First-principles data

formula  system  theory  remark  0/-1 CTL referenced to the VBM of amorphous In₃GaZn₂O₈ [eV]
Zn on Al's site near the interface of amorphous Al2O3 on amorphous In3GaZn2O8  0.3 Å into the amorphous In3GaZn2O8 from interface 1, at a site bonded to 5 O  r2SCAN  one site in one model; a metastable level in HSE06; the glass itself may hold the carrier; the same calculation in HSE06 missed its lab check  0.25
Fe substituting for In near the a-HfO₂/a-In₃GaZn₂O₈ interface  0.7 Å into the amorphous In3GaZn2O8 from interface 2, at a site bonded to 6 O  HISS  one site in one model; the glass itself may hold the carrier  2.96